First-principles data

Crystal, System, Functional, Remark, Result
amorphous HfO2 with 6.7 OH/nm², "reaction Ru(tmm)(CO)3 → Ru(tmm)(CO)2* + CO (Ru(tmm)(CO)3 = tricarbonyl(trimethylenemethane)ruthenium) at a full inhibitor layer of acetic acid (bound by AcOH + OH* → C2H3O2* + H2O; 6.7 per nm²), 1.19 nm² surface unit cell, gas-phase pressure of 10 Pa", transition-state theory on HSE06-D3(BJ)//r2SCAN+rVV10, "not checked against measurements; a structure isn't fully relaxed; a surface atom is drawn up, over an unknown barrier; from a constrained structure, not a true saddle; one patch of a glass that a learned potential made; other bonds change too; the final products' energy is unknown; with estimated vibrations", "log10 of the net rate per site in s⁻¹ at 150 °C, for this reaction in the absence of competing ones -49.2; log10 of the net rate per site in s⁻¹ at 250 °C, for this reaction in the absence of competing ones -39.9; log10 of the net rate per site in s⁻¹ at 350 °C, for this reaction in the absence of competing ones -33.6"
Cu(111) (clean surface), "reaction C3H7Cl2Si* + H2O → C3H8Cl2Si + OH* at a full inhibitor layer of trichloro(propyl)silane (bound by Si(nPr)Cl3 → SiC3H7Cl2* + Cl*; 2.0 per nm²), 1.48 nm² surface unit cell, gas-phase pressure of 10 Pa", transition-state theory on rev-vdW-DF2//r2SCAN+rVV10, r2SCAN+rVV10 missed its lab check on layers' densities and losses; includes a rearrangement of the surface, "log10 of the net rate per site in s⁻¹ at 150 °C, for this reaction in the absence of competing ones -9.0; log10 of the net rate per site in s⁻¹ at 250 °C, for this reaction in the absence of competing ones -7.1; log10 of the net rate per site in s⁻¹ at 350 °C, for this reaction in the absence of competing ones -5.8; log10 of the net rate per site in s⁻¹ at 450 °C, for this reaction in the absence of competing ones -4.8"
amorphous WO3 with 4.1 OH/nm² (model of the native oxide on W), "reaction O-H* + MoCl5 → O-MoCl4* + HCl at a full inhibitor layer of bis(dimethylamino)dimethylsilane (bound by SiMe2(NMe2)2 + 2 H* → SiC4H13N* + C2H7N; 2.0 per nm²), less one molecule per cell,, 1.46 nm² surface unit cell, gas-phase pressure of 10 Pa", transition-state theory on r2SCAN+rVV10, "not checked against measurements; a product has no bond to the surface, and might desorb; a structure isn't fully relaxed; a surface atom is drawn up, over an unknown barrier; from a constrained structure, not a true saddle; one patch of a glass that a learned potential made; with estimated vibrations", "log10 of the net rate per site in s⁻¹ at 250 °C, for this reaction in the absence of competing ones 4.1; log10 of the net rate per site in s⁻¹ at 400 °C, for this reaction in the absence of competing ones 4.1; log10 of the net rate per site in s⁻¹ at 550 °C, for this reaction in the absence of competing ones 4.0"
"Cu2O(100) with a bridging OH density of 5.6 nm⁻², as a model of the native oxide on Cu", "reaction Mo(cht)(CO)3 → C10H7MoO3* + H* (by C-H scission; Mo(cht)(CO)3 = tricarbonyl(cycloheptatriene)molybdenum), 1.43 nm² surface unit cell, gas-phase pressure of 10 Pa", transition-state theory on r2SCAN+rVV10, "this method missed its lab check on sticking probabilities; a by-product's leaving isn't counted; the product can fall back, so it assumes a further step that takes 1 s; with estimated vibrations", "log10 of the net rate per site in s⁻¹ at 150 °C, for this reaction in the absence of competing ones -18.1; log10 of the net rate per site in s⁻¹ at 250 °C, for this reaction in the absence of competing ones -17.6; log10 of the net rate per site in s⁻¹ at 350 °C, for this reaction in the absence of competing ones -17.2; log10 of the net rate per site in s⁻¹ at 450 °C, for this reaction in the absence of competing ones -17.0"
"methylated amorphous SiO2 (a model of SiOCH), with 2.8 Si-CH3 and 1.4 OH per nm²", "reaction SiMe3(NHSiMe3) → hmds* + H* (by N-H scission, opening one of the surface's Si-O bonds; SiMe3(NHSiMe3) = hexamethyldisilazane), 1.45 nm² cell, gas at 10 Pa", transition-state theory on r2SCAN+rVV10, "this method missed its lab check on sticking probabilities; a higher saddle may lie on the way; one patch of a glass that a learned potential made; the product can fall back, so it assumes a further step that takes 1 s; the saddle may be that of another motion; the slab may have a lower form; with estimated vibrations", "log10 of the net rate per site in s⁻¹ at 150 °C, for this reaction in the absence of competing ones -29.0; log10 of the net rate per site in s⁻¹ at 250 °C, for this reaction in the absence of competing ones -26.5; log10 of the net rate per site in s⁻¹ at 350 °C, for this reaction in the absence of competing ones -24.9; log10 of the net rate per site in s⁻¹ at 450 °C, for this reaction in the absence of competing ones -23.7"
"a-Si2N2O with NH2, OH and NH surface densities of 1.7, 3.4 and 3.4 nm⁻²", "reaction OH* + BuSH → SBu* + H2O (BuSH = butanethiol), 1.18 nm² surface unit cell, gas-phase pressure of 10 Pa", transition-state theory on optB88-vdW//r2SCAN+rVV10, r2SCAN+rVV10 missed its lab check on sticking probabilities; its edge-sharing tetrahedra may be unusually reactive; one patch of a glass that a learned potential made; the slab has a lower form; with estimated vibrations, "log10 of the net rate per site in s⁻¹ at 150 °C, for this reaction in the absence of competing ones -11.3; log10 of the net rate per site in s⁻¹ at 250 °C, for this reaction in the absence of competing ones -9.4; log10 of the net rate per site in s⁻¹ at 350 °C, for this reaction in the absence of competing ones -8.1; log10 of the net rate per site in s⁻¹ at 450 °C, for this reaction in the absence of competing ones -7.2"
a-Si3N4 surface bearing 4.3 NH2 groups and 4.3 NH groups per nm², "reaction nPrCOOH → C4H7O2* + H* (by O-H scission, opening one of the surface's Si-N bonds; nPrCOOH = butanoic acid), 1.16 nm² surface unit cell, gas-phase pressure of 10 Pa", transition-state theory on HSE06-D3(BJ)//r2SCAN+rVV10, "r2SCAN+rVV10 missed its lab check on sticking probabilities; its edge-sharing tetrahedra may be unusually reactive; one patch of a glass that a learned potential made; the product can fall back, so it assumes a further step that takes 1 s; the slab has a lower form; with estimated vibrations", "log10 of the net rate per site in s⁻¹ at 150 °C, for this reaction in the absence of competing ones -1.4; log10 of the net rate per site in s⁻¹ at 250 °C, for this reaction in the absence of competing ones -3.7; log10 of the net rate per site in s⁻¹ at 350 °C, for this reaction in the absence of competing ones -5.4; log10 of the net rate per site in s⁻¹ at 450 °C, for this reaction in the absence of competing ones -6.5"
amorphous Al2O3 with 7.2 OH/nm², "reaction MoO2Br2 → MoO2Br* + Br* at a full inhibitor layer of acetylacetone (enol) (bound by Hacac + OH* → C5H7O2* + H2O; 3.6 per nm²), less one molecule per cell,, 1.11 nm² surface unit cell, gas-phase pressure of 10 Pa", transition-state theory on rev-vdW-DF2//r2SCAN+rVV10, "not checked against measurements; a product has no bond to the surface, and might desorb; from a constrained structure, not a true saddle; one patch of a glass that a learned potential made; the product can fall back, so it assumes a further step that takes 1 s; the slab has a lower form; with estimated vibrations", "log10 of the net rate per site in s⁻¹ at 250 °C, for this reaction in the absence of competing ones -4.3; log10 of the net rate per site in s⁻¹ at 400 °C, for this reaction in the absence of competing ones -6.3; log10 of the net rate per site in s⁻¹ at 550 °C, for this reaction in the absence of competing ones -7.7"
clean (100) surface of TiN, "reaction [C4H9S]* + TiCl4 → Cl* + [C4H9S]TiCl3* at a full inhibitor layer of butanethiol (bound by BuSH → C4H9S* + ½ H2; 5.6 per nm²), 1.78 nm² surface unit cell, gas-phase pressure of 10 Pa", transition-state theory on optB88-vdW//r2SCAN+rVV10, "not checked against measurements; a higher saddle may lie on the way; from a constrained structure, not a true saddle; in the adsorbed product the ligand only bridges to the surface; other bonds change too; the product can fall back, so it assumes a further step that takes 1 s; the reference layer relaxed to a lower form; the top may be a constrained point on the way into the layer; with estimated vibrations", "log10 of the net rate per site in s⁻¹ at 150 °C, for this reaction in the absence of competing ones -29.9; log10 of the net rate per site in s⁻¹ at 250 °C, for this reaction in the absence of competing ones -26.7; log10 of the net rate per site in s⁻¹ at 350 °C, for this reaction in the absence of competing ones -24.5"
amorphous Ta2O5 with 4.7 OH per nm², "reaction Ru(dmbd)(CO)3 → Ru(dmbd)(CO)2* + CO (Ru(dmbd)(CO)3 = tricarbonyl(2,3-dimethylbutadiene)ruthenium), 1.27 nm² cell, gas at 10 Pa", transition-state theory on r2SCAN+rVV10, this method missed its lab check on sticking probabilities; one patch of a glass that a learned potential made; other bonds change too; the slab has a lower form, "log10 of the net rate per site in s⁻¹ at 150 °C, for this reaction in the absence of competing ones -8.9; log10 of the net rate per site in s⁻¹ at 250 °C, for this reaction in the absence of competing ones -7.4; log10 of the net rate per site in s⁻¹ at 350 °C, for this reaction in the absence of competing ones -6.3; log10 of the net rate per site in s⁻¹ at 450 °C, for this reaction in the absence of competing ones -5.5"
amorphous TiO2 with 4.1 OH per nm², "reaction O-H* + Ru(EtCp)(NC4H4) → O-Ru(EtCp)* + pyrrole (Ru(EtCp)(NC4H4) = (ethylcyclopentadienyl)(pyrrolyl)ruthenium), 1.46 nm² cell, gas at 10 Pa", transition-state theory on HSE06-D3(BJ)//r2SCAN+rVV10, r2SCAN+rVV10 missed its lab check on sticking probabilities; one patch of a glass that a learned potential made; with estimated vibrations, "log10 of the net rate per site in s⁻¹ at 150 °C, for this reaction in the absence of competing ones -0.2; log10 of the net rate per site in s⁻¹ at 250 °C, for this reaction in the absence of competing ones 2.3; log10 of the net rate per site in s⁻¹ at 350 °C, for this reaction in the absence of competing ones 3.4; log10 of the net rate per site in s⁻¹ at 450 °C, for this reaction in the absence of competing ones 2.9"
Mo(110) (clean surface), "reaction MoO2Cl2 → MoO2Cl* + Cl* at a full inhibitor layer of butanal (bound by butanal → C4H7O* + ½ H2; 5.9 per nm²), less one molecule per cell,, 1.54 nm² surface unit cell, gas-phase pressure of 10 Pa", transition-state theory on rev-vdW-DF2//r2SCAN+rVV10, "not checked against measurements; from a constrained structure, not a true saddle; the adsorbed precursor is ionized, so this holds only at about one per cell; the product can fall back, so it assumes a further step that takes 1 s; the top may be a constrained point on the way into the layer; with estimated vibrations", "log10 of the net rate per site in s⁻¹ at 250 °C, for this reaction in the absence of competing ones -6.2; log10 of the net rate per site in s⁻¹ at 400 °C, for this reaction in the absence of competing ones -8.0; log10 of the net rate per site in s⁻¹ at 550 °C, for this reaction in the absence of competing ones -9.1"
W(110) (clean surface), "reaction [C5H4N]* + Hf(MeCp)2Me(OMe) → Me* + [C5H4N]Hf(MeCp)2(OMe)* (Hf(MeCp)2Me(OMe) = methoxo(methyl)bis(methylcyclopentadienyl)hafnium) at a full inhibitor layer of pyridine (bound by pyridine → C5H4N* + ½ H2; 4.7 per nm²), less one molecule per cell,, 1.48 nm² surface unit cell, gas-phase pressure of 10 Pa", transition-state theory on optB88-vdW//r2SCAN+rVV10, "not checked against measurements; from a constrained structure, not a true saddle; the product can fall back, so it assumes a further step that takes 1 s; the top may be a constrained point on the way into the layer; with estimated vibrations", "log10 of the net rate per site in s⁻¹ at 150 °C, for this reaction in the absence of competing ones -15.2; log10 of the net rate per site in s⁻¹ at 250 °C, for this reaction in the absence of competing ones -15.6; log10 of the net rate per site in s⁻¹ at 350 °C, for this reaction in the absence of competing ones -15.9"
Ru(0001) (clean surface), "reaction Ru(C6H6)(chd) → C12H13Ru* + H* (by C-H scission; Ru(C6H6)(chd) = (benzene)(1,3-cyclohexadiene)ruthenium) at a full inhibitor layer of (dimethylamino)trimethylsilane (bound by SiMe3(NMe2) → SiC5H14N* + ½ H2; 1.9 per nm²), 1.57 nm² surface unit cell, gas-phase pressure of 10 Pa", transition-state theory on optB88-vdW//r2SCAN+rVV10, "not checked against measurements; assumes that the H is carried off; the inhibitors move aside, over an unknown barrier; with estimated vibrations", "log10 of the net rate per site in s⁻¹ at 150 °C, for this reaction in the absence of competing ones 2.7; log10 of the net rate per site in s⁻¹ at 250 °C, for this reaction in the absence of competing ones 2.0; log10 of the net rate per site in s⁻¹ at 350 °C, for this reaction in the absence of competing ones 1.5"
"H-capped silicon (100)-(2×1) surface, one H on each atom of the dimers", "reaction Si-H* + PH2(tBu) → Si-PH(tBu)* + H2 (PH2(tBu) = (tert-butyl)phosphine), 1.18 nm² surface unit cell, gas-phase pressure of 10 Pa", transition-state theory on rev-vdW-DF2//r2SCAN+rVV10, this method missed its lab check on sticking probabilities; with estimated vibrations, "log10 of the net rate per site in s⁻¹ at 150 °C, for this reaction in the absence of competing ones -17.6; log10 of the net rate per site in s⁻¹ at 250 °C, for this reaction in the absence of competing ones -14.2; log10 of the net rate per site in s⁻¹ at 350 °C, for this reaction in the absence of competing ones -11.9; log10 of the net rate per site in s⁻¹ at 450 °C, for this reaction in the absence of competing ones -10.2"